AM05 run on Ni5AuSn2 [Amm2] finished: DOS within ~0.2 eV of EF = 0.607 states/eV per atom
r2SCAN meta-GGA run on Sc2CdGa3 [P3m1] finished: DOS within ~0.2 eV of EF = 0.409 states/eV per atom, direction-averaged ωp = 3.330 eV, free-carrier plasma energy in the ab plane = 3.832 eV, c-axis Drude plasma frequency = 1.976 eV, orientation-averaged ρλ product = 21.31 10⁻¹⁶ Ω m², resistivity–mean free path product in the basal plane = 16.27 10⁻¹⁶ Ω m²
SCAN run on SrNiCuSi [R3m], lattice parameters set to SrNiCuGa values finished: DOS within ~0.2 eV of EF = 0.465 states/eV per atom, average band velocity magnitude at EF = 5.479 10⁵ m/s
PBEsol+D3(BJ) run on Au5Sn [R32], +0.75% [0001] uniaxial strain finished: DOS within ~0.2 eV of EF = 0.275 states/eV per atom
r2SCAN meta-GGA run on CdCo2P2 [I4/mmm], +1.5% biaxial strain in the (100) plane finished: DOS within ~0.2 eV of EF = 0.615 states/eV per atom, energy relative to the unstrained structure = 4.632 meV atom⁻¹, mean in-plane stress σ∥ (positive = tensile) = 3.682 GPa
DFT (PBEsol) run on TaNbAsP [Pmm2], (001) plane strained biaxially by -3% finished: DOS within ~0.2 eV of EF = 0.146 states/eV per atom, energy relative to the unstrained structure = 35.29 meV atom⁻¹, mean in-plane stress σ∥ (positive = tensile) = -11.45 GPa
DFT (PBEsol) run on MgLiCuZn [F-43m] finished: DOS within ~0.2 eV of EF = 0.307 states/eV per atom, average band velocity magnitude at EF = 10.83 10⁵ m/s, Hill-averaged shear modulus GH = 17.48 GPa, VRH Young's modulus = 47.46 GPa, C11 = 58.95 GPa, C12 = 54.07 GPa
WC run on AuCu [P213] finished: DOS within ~0.2 eV of EF = 0.356 states/eV per atom
HISS run on MgV2Rh3 [P4/mmm] finished: DOS within ~0.2 eV of EF = 0.560 states/eV per atom
DFT-LDA run on Ta2MoVC4 [Pmm2] finished: DOS within ~0.2 eV of EF = 0.757 states/eV per atom
DFT-LDA run on Mg2PtSi [P63/mmc] finished: DOS within ~0.2 eV of EF = 0.249 states/eV per atom
optB88-vdW run on A15 Cr3Si finished: DOS within ~0.2 eV of EF = 0.710 states/eV per atom